| Compound | Space group | Method | Remark | Static ε$_r$ |
|---|---|---|---|---|
| RbCsHBr | R3m | PBEsol | - | 7.2 |
| ordered Ga$_{0.2}$Al$_{0.8}$Sb | I$\bar{4}$ | PBEsol | doubtful | 14.2 |